DFT results

Compound & Functional & r(In–Si) for the bond formed in the first product [Å] & First-product Mayer bond order for the newly created In–Si bond & In Hirshfeld charge (first product) [e] & Newly formed H–F bond distance in product 2 [Å] & MBO of the newly formed H–F bond in product 2 \\
\hline
InF₃ + SiH₂Cl₂ → In(SiHCl₂)F₂ + HF (silylation, gas phase) & ωB97X-D3(BJ) & 2.51 & 0.89 & 0.68 & 0.93 & 0.97 \\